First-principles data

When V_Co–Zn_Co in fluorite-type CoSi2 (most stable configuration on the diffusion path) is calculated with PBEsol (remark: not checked against measurements), the lowest principal elastic dipole moment (positive sign: defect expands the lattice) is 1.2 eV, the intermediate principal elastic dipole component (sign convention: positive = expansive) is 3.2 eV and the highest principal component of the elastic dipole tensor, P_max (positive for expansion of the host) is 3.6 eV. We ran PBEsol on a 4-atom In cluster on α-cristobalite SiO2(101) with 4.9 F per nm² (lowest form found, unreacted with the surface) (remark: the same calculation in r2SCAN+rVV10 missed its lab check; rests on an intact structure that is metastable against reacting with the surface) and found that its detachment energy of one atom to an isolated adatom is 2.06 eV. When an inhibitor layer of (tert-butyl)(dimethylamino)dimethylsilane (bound by SiMe2(tBu)(NMe2) + H* → SiC6H15* + C2H7N) on amorphous Al2O3 surface with an OH density of 7.2 nm⁻² (1.11 nm² supercell) is calculated with rev-vdW-DF2//r²SCAN+rVV10 (remark: r2SCAN+rVV10 missed its lab check on layers' densities and losses; one patch of a glass that a learned potential made; the slab has a lower form; this layer may not form), the saturated surface coverage, with filling stopped when sites run out or the energy gain per further molecule is more than 0.6 eV below that of the first is 1.8 molecules per nm². We ran r2SCAN on Ag solute in Zr (P6_3/mmc) (remark: this method missed its lab check) and found that its activation energy for interstitial diffusion at equilibrium, referenced to the most stable site is 2.45 eV. We ran transition-state theory on r²SCAN-D4//PBE0-D3(BJ) on the gas-phase reaction Zn(iPr)Cl → ZnHCl + propene (remark: not checked against measurements) and found that its log10 k_uni (s⁻¹) in the high-pressure limit at 200 °C is -9.4, its log10 k_uni (s⁻¹) in the high-pressure limit at 300 °C is -5.3 and its log10 k_uni (s⁻¹) in the high-pressure limit at 400 °C is -2.5. We ran G0W0@r²SCAN + r²SCAN+rVV10 relaxation energies on Y_Mo in 2H-MoSe2 (remark: a charge may not be stable; less sure for a partly filled d or f shell; not converged with the cell's size; not checked against measurements) and found that its triple acceptor level (3-/2-) above E_v is 1.31 eV. We ran PBEsol on the Cu/TiN/Cu sandwich with fcc (111) metal and a 11-plane, N-terminated B1 TiN(111) interlayer (lowest layer named first, shared in-plane supercell holding 13:9:13 surface cells, peak strain 1%, angle between close-packed rows across the lower interface 14°, across the upper 14°, metal on both sides oriented alike) (remark: the same calculation in r2SCAN missed its lab check; an idealized interface) and found that its thermodynamic work of adhesion, upper copper on TiN is 2.18 J/m². When the reaction Zn(CO)2* + 2 F* → Zn vacancy + ZnF2(CO)2(g) at a top Zn atom (originally bonded to 5 F) on ZnF2(110) (1.65 nm² cell) is calculated with r²SCAN+rVV10 (remark: not checked against measurements; a state may be metastable), the energy required for desorption of the etch product is 3.22 eV. When S_i within the layer of freestanding monolayer MoS2 (2H phase) under a biaxial compressive strain of 2% is calculated with rev-vdW-DF2 (remark: the same atoms are lower as another defect; not checked against measurements), the binding energy of the free neutral atom to the sheet (positive if bound) is -3.92 eV. We ran r²SCAN-D4//ωB97X-D3(BJ) on the gas-phase ion-pair formation e⁻ + TaEtCl2 → TaCl2⁻ + C2H5⁺ + e⁻ (remark: not checked against measurements; a ground state's spin is unsure) and found that its thermodynamic energy threshold E_thr at 0 K is 9.83 eV. When the gas-phase reaction GaCl2(OiPr) → GaHCl2 + Me2CO is calculated with r²SCAN-D4//PBE0-D3(BJ) (remark: not checked against measurements), the reaction enthalpy ΔH_r at T = 298 K is 92.2 kJ mol⁻¹. When a freestanding 0.72 nm thick membrane with (100) surface orientation, made of Cu (Fm-3m) (4 atomic planes, ordered array of 7.8 F adatoms per nm² on the upper surface) is calculated with PBEsol on rescaled r²SCAN geometries, the density of states at the Fermi energy per conductor atom is 0.286 states/(eV atom). When the reaction O-H* + Hf(NO3)4 → O-Hf(NO3)3* + HNO3 on amorphous TiO2 surface with an OH density of 4.1 nm⁻² (10 Pa gas pressure, 1.46 nm² cell) is calculated with transition-state theory on HSE06-D3(BJ)//r²SCAN+rVV10 (remark: r2SCAN+rVV10 missed its lab check on sticking probabilities; one patch of a glass that a learned potential made), the Arrhenius activation energy for reaction from the adsorbed state (250 °C) is 0.72 eV, the log k (base 10, k in s⁻¹) for the surface reaction from the adsorbed state at 250 °C is 6.5, the log10 of the backward rate constant (s⁻¹) at 250 °C is 11.8 and the log10 of the reaction probability per impingement at T = 250 °C is 0.0. When the gold impurity atom on the (111) facet of Ni (Fm-3m) (unreconstructed stepped (332) surface, 11.3 Å wide terraces, close-packed B steps with triangular microfacets, one step-edge Ni replaced by Au every 7.3 Å along the edge) is calculated with r²SCAN+rVV10 on rescaled PBEsol geometries, the local magnetic moment on Au is 0.0 Bohr magnetons. We ran B2GP-PLYP-D3(BJ)//ωB97X-D3(BJ) on the electron-attachment-induced fragmentation of vapor-phase HfCl4(OH2) into HfCl3(OH2)⁻ and neutral Cl (remark: not checked against measurements) and found that its thermodynamic energy threshold E_thr at 0 K is 4.07 eV. When wurtzite AlN with In on 25% of the cation sites, with the dopants filling whole columns along c (stress-free, Al36In12N48 cell, uniform polarization reversal through the layered hexagonal structure) is calculated with PBEsol (remark: not checked against measurements), the polarization switching barrier is 325.9 meV per formula unit, the energy difference between the reversed and initial states at fixed dopant positions is -0.2 meV per formula unit and the half the switched polarization along c is 126.9 μC/cm². We ran PBE0-D3(BJ)//ωB97X-D3(BJ) on the gas-phase reaction e + GeH(SiH3) → SiH3⁺ + GeH + 2e (remark: not checked against measurements) and found that its thermodynamic energy threshold E_thr at 0 K is 10.63 eV. When B_Li in ferroelectric LiNbO3 (R3c) is calculated with r2SCAN, the Bader charge on B for defect charge state q = +2 is 2.42 e. We ran r²SCAN + transition-state theory with r²SCAN vibrations on Rh2Si (Pnma) (stoichiometric crystal) (remark: this method missed its lab check on diffusion in compounds; a lower path may exist) and found that its activation energy for net-transport (not tracer) diffusion of Rh along the a axis at 300 °C is 2.96 eV, its lg D of Rh parallel to a at 100 °C, mass-transport diffusivity rather than tracer diffusivity, D in cm² s⁻¹ is -40.6, its lg D of Rh parallel to a at 300 °C, mass-transport diffusivity rather than tracer diffusivity, D in cm² s⁻¹ is -26.6, its lg D of Rh parallel to a at 400 °C, mass-transport diffusivity rather than tracer diffusivity, D in cm² s⁻¹ is -22.8, its a-axis diffusion prefactor D_0 for net transport of rhodium, not tracer is 0.3 cm²/s and its ΔV* for Rh diffusion ∥ a (net transport, not tracer) is 0.85 atomic volumes. When gaseous RhH(PF3)2 (name: hydridobis(trifluorophosphine)rhodium) is calculated with binary-encounter-Bethe (BEB) theory on Hartree-Fock orbitals with an ωB97M-V threshold (remark: not checked against measurements; Hartree-Fock's electronic state may differ from DFT's), the electron-impact total ionization cross section (TICS) at 70 eV is 14.8 Å², the electron-impact total ionization cross section (TICS) at 100 eV is 15.6 Å², the electron-impact total ionization cross section (TICS) at 200 eV is 13.9 Å², the electron-impact total ionization cross section (TICS) at 500 eV is 9.04 Å² and the electron-impact total ionization cross section (TICS) at 1000 eV is 5.71 Å². When a technetium substitutional on gallium in 3C-GaP (net magnetization 0 μB (q = 0), 1 μB (q = -1)) is calculated with DD-r²SCAN + one-dimensional multiphonon theory with HSE06 coupling (remark: from an extrapolated curve; other routes probably dominate; such values missed their lab check badly, and real capture can be far faster), the direct multiphonon electron capture cross-section at 300 K, charge state 0 is 2.9e-18 cm². When the electron-attachment-induced fragmentation of vapor-phase PbI4 into PbI3⁻ and neutral I is calculated with B2GP-PLYP-D3(BJ)//ωB97X-D3(BJ) (remark: not checked against measurements), the thermodynamic energy threshold E_thr at 0 K is -2.68 eV. We ran a collision-limit estimate on ωB97M(2)//PBE0-D3(BJ) on the gas-phase reaction PbBr → Pb + Br (remark: not checked against measurements; spin-orbit coupling is treated only roughly) and found that its common logarithm of an upper bound on the high-pressure-limit rate constant in s⁻¹ at 200 °C is -14.9, its common logarithm of an upper bound on the high-pressure-limit rate constant in s⁻¹ at 300 °C is -10.0 and its common logarithm of an upper bound on the high-pressure-limit rate constant in s⁻¹ at 400 °C is -6.4. When Cr_B in hexagonal BN (at the chemical-potential limit giving the lowest formation energy, Δμ(Cr) = -0.85 eV, Δμ(B) = -1.77 eV (elemental references)) is calculated with r²SCAN+rVV10 with HSE06 band edges (remark: not converged with the cell's size; an unsure finite-size correction; not checked against measurements), the ΔE_f(q = +2) with the Fermi energy at the VBM is 1.81 eV.